Simulation summary

- MgPd6Au5 (Cmmm): r2SCAN nearest neighbours (Mg–Pd) 2.73 Å, nearest neighbours (Pd–Au) 2.74 Å
- Co₅Ge₄Mg₂ (Fmmm): r2SCAN nearest neighbours (Co–Ge) 2.29 Å, nearest neighbours (Mg–Ge) 2.93 Å